Computed values

## HfLiCsSe3 (Cmcm)
r2SCAN+rVV10 results
dNN(Li–Se): 2.43 Å
dNN(Hf–Se): 2.70 Å
dNN(Cs–Se): 3.57 Å